First-principles data

With r²SCAN, we obtain for In2S8Zn5 (I-4m2) (temp. 600 K) a lattice thermal conductivity of 4.4 W/m·K, an isotopically pure lattice thermal conductivity of 4.5 W/m·K, a κph with boundary scattering for 100 nm grains of 2.5 W/m·K, a lattice thermal diffusivity (D_lat) of 2.4 mm²/s, a constant-volume heat capacity of 1.87 MJ/(m³ K) and a heat-capacity-weighted anharmonic linewidth-to-frequency ratio in percent of 3.7. Calculations on GeO3Sn (C2/c) with r²SCAN yield a highest phonon frequency ω_max of 954 cm^-1, a highest zone-center longitudinal optical phonon frequency of 954 cm^-1, a mean phonon frequency of 336 cm^-1, a Debye characteristic temperature from the first moment of the phonon spectrum of 645 K, a widest gap in the phonon density of states of 233 cm^-1 and a phonon zero-point energy EZP of 62.5 meV/atom. Calculations on As2CuIn3Te2 (P-4m2) with r2SCAN+rVV10 yield a ΔHf of -0.34 eV atom⁻¹. Calculations on electron transport in AgInP2Se6 (P-31c) with HSE06 with spin–orbit coupling yield a S at carrier concentration 1e+18 cm⁻³ and T = 600 K of -388 μV K⁻¹, a S at carrier concentration 1e+19 cm⁻³ and T = 600 K of -200 μV K⁻¹ and a S at carrier concentration 1e+20 cm⁻³ and T = 600 K of -70 μV K⁻¹. With r²SCAN, we obtain for MgZrO3 (R-3) a u_rms,∥c(Mg, 298 K) of 0.075 Å, a square root of the mean-square displacement (MSD) of Mg along an axis normal to c at 298 K of 0.075 Å, a u_rms,∥c(Zr, 298 K) of 0.064 Å, a square root of the mean-square displacement (MSD) of Zr along an axis normal to c at 298 K of 0.061 Å, a u_rms,∥c(O, 298 K) of 0.077 Å and a square root of the mean-square displacement (MSD) of O along an axis normal to c at 298 K of 0.073 Å. With r²SCAN, we obtain for Cr3Mg2MnS8 (R-3m) a square root of the per-axis mean-square displacement (MSD) of Mg at 0 K of 0.057 Å, a square root of the per-axis mean-square displacement (MSD) of Mn at 0 K of 0.045 Å, a square root of the per-axis mean-square displacement (MSD) of Cr at 0 K of 0.042 Å and a square root of the per-axis mean-square displacement (MSD) of S at 0 K of 0.051 Å. With r²SCAN, we obtain for BiLa2O5 (C2) an elastic tensor component C44 of 24.1 GPa, an elastic tensor component C55 of 42.0 GPa, an elastic tensor component C66 of 27.3 GPa, an elastic tensor component C15 of -4.2 GPa, an elastic tensor component C25 of -2.1 GPa and an elastic tensor component C35 of -10.5 GPa. Calculations on Al3CrO8Zn2 (R-3m) with r2SCAN+U yield an average self-force constant of Zn of 190 N/m, an average self-force constant of Al of 323 N/m, an average self-force constant of Cr of 438 N/m and an average self-force constant of O of 273 N/m.